the gas-phase reaction Al(CH2CHCH2)Cl2 → AlHCl2 + CH2CCH2 was studied in CCSD(T)//PBE0-D3(BJ) (remark: not checked against measurements), where its enthalpy change for the reaction at 298 K equals 165.2 kJ mol⁻¹.
Within DFT-r2SCAN, the peroxide state of self-trapped holes (charge +2) in amorphous In-Zn oxide with cation ratio In:Zn = 1:2 (charge +2, as a peroxide ion, with O bonded to Zn at 2.02 Å, Zn at 2.36 Å, In at 2.37 Å, and O bonded to Zn at 2.02 Å, In at 2.32 Å, Zn at 2.40 Å) (remark: a learned potential made the glass; the holes would rather be in the valence band) is found to have an O–O bond length of 1.508 Å, a highest harmonic vibrational frequency of the defect atoms (host fixed) of 803 cm^-1 and a mean Bader charge on those oxygen atoms of -0.72 e.
Within DFT-HSE06, a Si dangling bond back-bonded to three C atoms near the Al2O3/4H-SiC(0001) interface (0.9 Å deep in 4H-SiC, interface 1, Si-face (0001) 4H-SiC/Al2O3) (remark: one site in one model) is found to have a net spin magnetic moment in charge state -1 of 0.00 μB, a nearest-neighbour distance of the Si atom (Si–C), q = -1 of 1.981 Å and a Q(Si) from IAO analysis, charge state -1 of 0.39 e.
Within DFT-r2SCAN, a Ga atom (bonded to 4 O; 3.49 Å from the defect) at interstitial H (charge -1; as H on metal; nearest metals Zn at 1.7 Å, In at 1.8 Å, Ga at 2.8 Å, In at 3.2 Å and Zn at 3.2 Å) in amorphous phase of In-Ga-Zn-O with 1:3:2 cation stoichiometry (remark: not checked against measurements; a learned potential made the glass; the structure isn't a minimum in HSE06; usually not the lowest form at this charge; without the cell's charged background, about 0.2 eV higher per unit of positive charge; with the core hole its sign may differ) is found to have a Ga 1s binding energy shift without final-state effects, relative to the Ga average in the defect-free film of -0.22 eV and an initial-state chemical shift of the Ga 1s XPS binding energy from the same atom's defect-free value of -0.11 eV.
Substitutional Mo in carbon (C) [Fd-3m] was studied in DD-RSH-CAM (remark: not converged with the cell's size), where its ZPL for capture of a valence-band hole (initial charge state -1) equals 4.19 eV, its lattice relaxation energy for hole capture by the -1 charge state equals 0.04 eV, its peak emission energy E_em for hole capture at charge -1 (if radiative) equals 4.15 eV and its full width at half maximum of the emission band at 300 K for hole capture at charge -1 equals 0.11 eV.
polar orthorhombic (Pca21) ZrO2 with N on 1.56% of the anion sites and F on 1.56% of the anion sites (Zr32O62NF supercell, zero stress) was studied in DFT (LDA) (remark: not checked against measurements), where its a-axis length equals 5.214 Å, its b lattice parameter equals 5.020 Å and its c lattice parameter equals 5.039 Å.
Within HSE06 on r2SCAN geometries, an O atom (neighbours Ga at 1.89 Å (which has 4 O), Ga at 1.91 Å (5 O), Ga at 2.03 Å (4 O); 2.38 Å from the defect) at interstitial H (charge -1; as H on metal; nearest metals Zn at 1.6 Å, Ga at 1.8 Å, Ga at 2.7 Å, Ga at 3.4 Å and Ga at 3.4 Å) in amorphous phase of In-Ga-Zn-O with 1:4:1 cation stoichiometry (remark: such values missed their lab check; a learned potential made the glass; usually not the lowest form at this charge) is found to have a ¹⁷O NMR quadrupolar coupling parameter C_Q of 5.94 MHz and an asymmetry parameter of the nuclear quadrupole interaction of 0.47.
A C atom (in C2H6Al; bonded to 3 H and Al; one of 2 alike) of reacted AlMe3 (split into C2H6Al (on O) and CH3 (on Mo)) on Mo(110)-(2×1) with 0.5 ML of O in threefold hollow sites (0.89 nm⁻² coverage) was studied in r2SCAN ΔSCF on r2SCAN+rVV10 geometries (remark: its lab check passed, but had no case like this; other products may be lower), where its C 1s binding energy (referenced to the Fermi level, calibrated to one measured line) equals 283.25 eV.
An O atom (bonded to 3 In and 1 Ga; 2.96 Å from the defect) at interstitial H (charge -1; as H on metal; nearest metals Zn at 1.7 Å, In at 1.8 Å, Ga at 3.0 Å, Zn at 3.0 Å and Ga at 3.5 Å) in amorphous InGaZnO4 (cooled at 270 K/ps) was studied in DFT-r2SCAN (remark: not checked against measurements; a learned potential made the glass; usually not the lowest form at this charge; without the cell's charged background, about 0.2 eV higher per unit of positive charge; with the core hole its sign may differ), where its O 1s binding energy shift without final-state effects, relative to the O average in the defect-free film equals 0.06 eV and its initial-state chemical shift of the O 1s XPS binding energy from the same atom's defect-free value equals -0.30 eV.
A Zr vacancy in hafnium zirconate (HfZrO4) [Pc] (polar orthorhombic phase, Hf and Zr in alternate (001) planes, charge -1, spin 1/2, about C1 symmetry, nucleus: O with 1 O at 1.32 Å and 1 Hf at 2.39 Å, part of the defect and with the most spin) was studied in DD-PBE0 on HSE06 geometries (remark: the state is in doubt), where its ¹⁷O isotropic hyperfine coupling constant equals -48.1 MHz, its electron–nuclear dipolar coupling constant T for ¹⁷O (A∥ = A_iso + 2T) equals -102 MHz, its ¹⁷O quadrupole coupling constant equals 16.6 MHz and its site spin magnetisation (Voronoi-cell integration) equals 0.597 electrons.
A C atom (in C7H11Ru; bonded to H, 2 C and Ru) of the adsorbed product of the step O-H* + Ru(EtCp)(dmpd) → O-Ru(dmpd)* + EtCpH (dmpd = 2,4-dimethylpentadienyl) on (101) surface of α-cristobalite SiO2 with a single-silanol density of 4.9 nm⁻² (0.61 nm⁻² coverage) was studied in r2SCAN ΔSCF on r2SCAN+rVV10 geometries (remark: not checked against measurements; the product may have lower forms), where its core-level C 1s binding-energy shift (relative to C bonded to H, 2 C and Ru in gaseous Ru(EtCp)(dmpd), 1.42, 1.43 and 2.20 Å from its heavy neighbours) equals 0.80 eV, its initial-state part of the C 1s shift (relative to C bonded to H, 2 C and Ru in gaseous Ru(EtCp)(dmpd), 1.42, 1.43 and 2.20 Å from its heavy neighbours) equals 1.14 eV and its final-state (screening) part of the C 1s shift (relative to C bonded to H, 2 C and Ru in gaseous Ru(EtCp)(dmpd), 1.42, 1.43 and 2.20 Å from its heavy neighbours) equals -0.34 eV.
the formation of SiCl(CH3)2(N(CH3)2) and Al(CH3)Cl2 by gas-phase ligand metathesis of Si(CH3)3(N(CH3)2) with AlCl3 was studied in r2SCAN-D4//ωB97X-D3(BJ) (remark: not checked against measurements), where its enthalpy of the singlet transition state relative to the separated reactants at 298 K equals 53.7 kJ mol⁻¹.
Within DFT-PBEsol, silver at the coincidence-lattice interface of copper (111) with the aluminum-terminated (0001) face of α-phase Al2O3 (Γ = 1/0.72 atoms/nm², 13:4 interface supercell, twisted by 13.9°, Al2O3 lattice strained -4.2% and -4.2%) (remark: the same calculation in r2SCAN missed its lab check; an idealized interface, with no sites tried inside the Al2O3; the cell's two interfaces act on each other across the thin layer; the fracture surfaces are metastable) is found to have a Rice-Wang strengthening energy per solute atom (positive = strengthening, negative = embrittling), solute remaining on the Cu surface of -0.28 eV.
the reaction RuO(dmbd)* → Ru(dmbd)* + O* on Ru(0001) (dmbd: 2,3-dimethylbutadiene) was studied in RPBE//rev-vdW-DF2, where its activation energy from the adsorbed reactant equals 0.02 eV.
the gas-phase protolysis MoCl5 + N2H4 → Mo(NH2NH)Cl4 + HCl was studied in ωB97X-D3(BJ), where its entropy of reaction at 298 K and 1 bar equals -24.3 J/(mol K) and its ΔZPE of reaction equals -9.1 kJ mol⁻¹.
Within r2SCAN+rVV10//rev-vdW-DF2, the reaction cyclo[CH2CH2CH2CHCHCH]* → chd* + H* on Al-terminated Al3Ti(110) (chd: 1,3-cyclohexadiene) (remark: the same calculation in rev-vdW-DF2 missed its lab check) is found to have an activation energy from the adsorbed reactant of 1.31 eV.